DFT results

Task: estimate the r2SCAN on r2SCAN+rVV10 geometries result for a slab model of the orthorhombic Pca21 ZrO₂ (101) surface (free-standing, 6 cation layers) (bulk polarization along c, pristine surfaces) (remark: not checked against measurements; it may have no barrier to the lower form; only metastable).
Answer: ΔE_vac (P+ surface minus P− surface) -1.49 eV

Task: estimate the r2SCAN on r2SCAN+rVV10 geometries result for a slab model of the orthorhombic Pca21 Hf₀.₅Zr₀.₅O₂ (101) surface (free-standing, 8 cation layers) (polar axis: c, cation order: alternating Hf/Zr planes, biaxial strain: +1.5%, adsorbates: none) (remark: not checked against measurements; it may have no barrier to the lower form; only metastable).
Answer: ΔE_vac (P+ surface minus P− surface) -1.65 eV

Task: estimate the r2SCAN on r2SCAN+rVV10 geometries result for a slab model of the orthorhombic Pca21 HfO₂ (101) surface (free-standing, 8 cation layers) (polar axis [001], 1 added O (peroxo) per side per 36 Å² cell) (remark: not checked against measurements; it may have no barrier to the lower form; only metastable).
Answer: ΔE_vac (P+ surface minus P− surface) -2.16 eV